Computed values

When solid Mg2(C9H21Si2)4 (C9H21Si2 has SMILES C[Si](C)(C)C=C[CH-][Si](C)(C)C) (molecular crystal, space group P21, 2 formula units per primitive cell) is calculated with rev-vdW-DF2, the average Mg-C bond distance is 2.354 Å, the average bridged Mg–Mg distance is 3.091 Å, the closest approach of carbon and hydrogen atoms in different molecules is 2.74 Å, the nearest H–H distance between neighbouring molecules is 2.19 Å and the nearest C–C distance between neighbouring molecules is 3.67 Å.